Computed values

Within r2SCAN, Y2AuIn (space group No. 225) is found to have a permittivity at 633 nm (ε1) of 2.1 and a permittivity at 633 nm (ε2) of 14.